Compound & Symmetry & Method & C$_{abs}$/V of a small sphere in water (400–700 nm) [μm²/μm³] & C$_{abs}$/V of a small sphere in water (700–1350 nm) [μm²/μm³] \\
\hline
Ba-Zn-Sn compound Ba$_3$Zn$_2$Sn$_7$ & Cmmm & r2SCAN meta-GGA & 18 & 4.4 \\
titanium bismuth nitride (Ti$_6$BiN) & R$\bar{3}$m & r2SCAN meta-GGA & 15 & 4.1 \\
Hf-Pt-Au compound Hf$_2$Pt$_3$Au & P4mm & r2SCAN meta-GGA & 8.3 & 8.7 \\
Sc$_4$GeN$_3$ & P6$_3$/mmc & r2SCAN meta-GGA & 23 & 8.3 \\